With r²SCAN, we obtain for Al substituting for Ni (site 3 of 4) in Fe2CoNi4 in R3m (6.25% Al) a density of states N(E) averaged over approximately E_F ± 0.4 eV of 0.893 states/eV per atom, a degree of spin polarisation around E_F of -65.26 %, a total spin moment m_s of the cell of 38.39 μB and a largest local magnetic moment (spin contribution) of 2.817 μB.

Calculations on sulfur incorporated on the fluorine sublattice (2-fold site) in Zn2SiF8 in C2/m (1 in every 24 substituted) with HSE (remark: doubtful) yield a computed width of the largest electronic gap close to E_F of 3.053 eV.

With HSE, we obtain for CdLiCsSe2 in I-4m2 a harmonic average of the effective mass of holes over crystal directions of 0.770 m_0.

With HSE, we obtain for a neutral nitrogen monovacancy (site 1 of 5) in Zr2Hf6C3N5 in Cm (48-atom supercell, elemental reference states) (remark: doubtful: it includes the strain energy of another functional's geometry) a formation energy of 3.4 eV.